First-principles data

tetragonal KTl(SeH)2 (I4/m); r2SCAN meta-GGA; volume: 23.3 Å³ per atom
hexagonal Ti3Mo2Ga3H (P6_3/mcm); a learned potential, quasi-harmonic to first order, on a structure that the potential relaxed and DFT didn't; mean linear thermal expansion at 300 K by a learned potential: 11.2 10⁻⁶/K; mean linear thermal expansion from 300 to 1000 K by a learned potential: 12.3 10⁻⁶/K; mean Grüneisen parameter at 300 K by a learned potential: 2.08; thermal pressure coefficient at 300 K by a learned potential: 5.34 MPa/K; thermal expansion along a at 300 K by a learned potential: 10.4 10⁻⁶/K; thermal expansion along b at 300 K by a learned potential: 10.4 10⁻⁶/K
BaSi6 (C2/m); r2SCAN+rVV10; spin polarisation of the current, negative for the minority spin: 0.0 %; root-mean-square Fermi velocity: 4.82 10⁵ m/s; lowest plasma frequency of any direction: 0.93 eV; resistivity times mean free path: 154.8 10⁻¹⁶ Ω m²; resistivity times mean free path, along the best axis: 104.8 10⁻¹⁶ Ω m²; resistivity times mean free path, along the worst axis: 242.1 10⁻¹⁶ Ω m²
orthorhombic KNb3O8 (potassium triniobate) (Cmcm); r2SCAN meta-GGA; electronic permittivity: 3.88; lowest optical vibration: 55 cm⁻¹; highest vibration at Γ, with the longitudinal shift: 1000 cm⁻¹; largest principal refractive index: 2.04; largest principal Born charge of Nb: 6.70 e